We ran rev-vdW-DF2 on a neutral Cu vacancy (16-fold site) in ScCu5 (space group F-43m) (48-atom cell, Cu-rich) (remark: doubtful: it includes the strain energy of another functional's geometry) and found that its formation energy is 1.36 eV.
We ran GGA-PBEsol on a neutral missing cadmium atom in MgCdSTe (space group Pmm2) (32-atom supercell, elemental reference states) and found that its formation energy is 2.69 eV.
We ran optB88-vdW on chalcopyrite CdSnP₂ (space group I4̄2d) and found that its single-crystal elastic constant C44 is 36.37 GPa, its Hill-averaged Poisson ratio is 0.291, its longitudinal sound speed in the polycrystalline material is 4.505 km s⁻¹, its S-wave velocity of the polycrystalline material is 2.446 km s⁻¹ and its elastic Debye temperature θD is 271.9 K. When CdSnP2 (I-42d) is measured, the Debye temperature is 264 K (chalcopyrite).
When the (100) surface of Hf3CSb (space group Cmcm) (3.5 Å film) is calculated with HSE06, the density of states N(E) averaged over approximately EF ± 0.2 eV is 0.522 states/eV per atom.
When gold on the vanadium site in magnesium vanadium oxide (MgVO₃) (space group Cmcm) (Au doping level: 25%) is calculated with r²SCAN, the M_tot per cell is 2 Bohr magnetons and the largest local spin magnetic moment μ_spin is 0.737 Bohr magnetons.
We ran r²SCAN on BaSrTiRuO₆ (space group F4̄3m) (remark: doubtful: two programs disagree under PBEsol) and found that its density of states N(E) averaged over approximately EF ± 0.4 eV is 0.214 states/eV per atom and its ΔH_mix relative to Sr₂TiRuO₆ (Fm3̄m) and Ba₂TiRuO₆ (Fm3̄m) is 6.844 meV atom⁻¹.
We ran r²SCAN on intermetallic Ti₃Ru₂ (space group P4/mmm) and found that its atomic volume is 14.9 Å3/atom.
We ran v2-sregTM on VSb₃Se₈ (space group R3̄m) and found that its total magnetic moment per atom is 0.14 μ_B/atom.
We ran GGA-PBEsol on Sc3HfO (space group Cm) and found that its atomic volume is 18.2 Å3/atom.
When an intermetallic BaAuNiSn₂(100) slab (space group P4/nmm) (t_film = 7.0 Å) is calculated with r²SCAN, the surface formation energy is 0.74 J/m^2.
We ran GGA-PBEsol on a neutral Si vacancy (site 2 of 2) in Cu2Si (space group P-62m) (27-atom cell) and found that its density of states N(E) averaged over approximately EF ± 0.4 eV is 0.279 states/eV per atom.
When an ordered Sn₀.₂₅Ge₀.₇₅(010) slab (space group Imm2) (H-passivated thin film, t = 13.7 Å) is calculated with r²SCAN+D3(BJ), the vacuum work function is 4.29 eV.